Computed values

In on Si's site next to interstitial Si in diamond cubic Si [Fd-3m] (charge +1, C3v symmetry, atom: the defect's Si, with 1 In and 9 Si as neighbours) was studied in r2SCAN, where its on-site force constant (stiffest axis, with all other atoms held) equals 9.81 eV/Å², its on-site force constant (middle axis, with all other atoms held) equals 5.19 eV/Å² and its on-site force constant (softest axis, with all other atoms held) equals 5.17 eV/Å².
Within r2SCAN, C on Al's site next to Si on Al's site in α-Al2O3 [R-3c] (charge +2, C3 symmetry, atom: the defect's Si, with 6 O as neighbours) is found to have an on-site force constant (stiffest axis, with all other atoms held) of 28.9 eV/Å², an on-site force constant (middle axis, with all other atoms held) of 28.9 eV/Å² and an on-site force constant (softest axis, with all other atoms held) of 23.4 eV/Å².
Within r2SCAN, indium at the gallium position adjacent to hydrogen in an interstitial position in β-Ga2O3 (charge +1, at a 6-fold site of Ga, C1 symmetry, atom: the defect's H, with 1 O as neighbours) is found to have an on-site force constant (stiffest axis, with all other atoms held) of 34.1 eV/Å², an on-site force constant (middle axis, with all other atoms held) of 5.27 eV/Å², an on-site force constant (softest axis, with all other atoms held) of 2.23 eV/Å² and a harmonic zero-point energy with H less that with D of 88 meV.
Si on C's site next to interstitial F in 4H-SiC [P63mc] (4H polytype, charge +1, Cs symmetry, atom: the defect's Si, with 1 F and 3 Si as neighbours) was studied in r2SCAN, where its on-site force constant (stiffest axis, with all other atoms held) equals 34.3 eV/Å², its on-site force constant (middle axis, with all other atoms held) equals 31.6 eV/Å² and its on-site force constant (softest axis, with all other atoms held) equals 21.6 eV/Å².
Interstitial O next to interstitial O in α-quartz SiO2 [P3221] (charge 0, C1 symmetry, atom: the other of the defect's two O, with 1 O as neighbours) was studied in r2SCAN, where its on-site force constant (stiffest axis, with all other atoms held) equals 77.1 eV/Å², its on-site force constant (middle axis, with all other atoms held) equals 5.76 eV/Å² and its on-site force constant (softest axis, with all other atoms held) equals 2.58 eV/Å².